At the r2SCAN meta-GGA level, Ni substituting for Cd in CdIn2O4 (I41/amd) (1 in 4) (remark: doubtful: the run may have ended in a false, metastable or unconverged electronic or spin state) shows a substitution energy of 2.0 eV.
At the r2SCAN+SOC level, P_S in trigonal Ti3AgS6 (P-31c) (substitution level 1/24) (remark: doubtful: it includes the strain energy of another functional's geometry) shows a substitution energy of 1.6 eV.
At the DFT-LDA level, Y_La (next to 2 Si and 4 Te) in tetragonal La5SiTe4 (I4/m) (substitution level 1/20) (remark: doubtful: it includes the strain energy of another functional's geometry) shows a substitution energy of 0.4 eV.
At the MACE-MPA-0 (machine-learned potential) level, Sn substituting for S in Ag4TeO4S (P213) (1 in 4) shows a substitution energy of 2.8 eV.
According to r2SCAN+SOC, Te_S in trigonal HfZrCS (P-3m1) (substitution level 1/8) (remark: doubtful: it includes the strain energy of another functional's geometry) has a substitution energy of 2.9 eV.
According to r2SCAN meta-GGA, H_O in zinc orthosilicate-II (substitution level 1/16) has a substitution energy of 5.9 eV.
According to r2SCAN meta-GGA, Pb_Ag (5-fold site) in triclinic disilver dichromate (P-1) (substitution level 1/8) (remark: doubtful) has a substitution energy of -1.7 eV.
According to optB88-vdW, Sb_Te (site 3 of 3) in triclinic Hf4S4SeTe3 (P1) (substitution level 1/6) (remark: doubtful: it includes the strain energy of another functional's geometry) has a substitution energy of 1.3 eV.
At the WC level, Te substituting for Sb (next to 4 Al) in GaAl3Sb4 (Amm2) (1 in 16) (remark: doubtful: it includes the strain energy of another functional's geometry) shows a substitution energy of 0.4 eV.
At the r2SCAN+SOC level, In substituting for Mg in Mg4LaY (F-43m) (1 in 32) (remark: doubtful: it includes the strain energy of another functional's geometry) shows a substitution energy of -1.0 eV.
At the GGA-PBEsol level, Te_Br in tetragonal Cs2HfBrI5 (I4mm) (substitution level 1/4) shows a substitution energy of 2.8 eV.
At the MACE-MPA-0 (machine-learned potential) level, Ca substituting for Cr in C40 CrSi2 (P6222) (1 in 9) shows a substitution energy of 3.8 eV.
At the r2SCAN meta-GGA level, Ge_In (11-fold site) in trigonal SrAg6In4 (P3) (substitution level 1/12) shows a substitution energy of 0.5 eV.
According to r2SCAN+D3(BJ), Bi_Te in trigonal GaAlTeS (P3m1) (substitution level 1/9) has a substitution energy of 1.6 eV.
At the PET-OMat-S+D3(BJ) (machine-learned potential) level, Co_S (site 1 of 3) in monoclinic hafnium trisulphide (P2_1/m) (substitution level 1/24) shows a substitution energy of 1.6 eV.
According to rVV10, Br_Se (site 2 of 4) in monoclinic Ta7Se12 (C2/m) (substitution level 1/24) has a substitution energy of 0.5 eV.